DFT (r2SCAN) run on tetragonal Al2Co [I4_1/amd] finished: crystallographic density D_x = 4.578 g cm⁻³, average nearest-neighbour interatomic distance = 2.443 Å, a = 2.735 Å, lattice parameter c = 21.89 Å, average of the 12 shortest interatomic distances from the Co site = 2.540 Å
DFT-PBEsol run on GdO2 [Fm-3m] finished: crystallographic density D_x = 8.065 g cm⁻³, average nearest-neighbour interatomic distance = 2.330 Å, a = 5.382 Å, minimum distance from Gd to any other atom = 2.330 Å